| compound | case | functional | nitrogen–nitrogen bond distance in the defect centre [Å] |
|---|---|---|---|
| AlN | Sc–N defect pair (Sc_Al–N_i), q = +2, point group C1, approximately Cs | HSE06 at r2SCAN's lattice | 1.171 |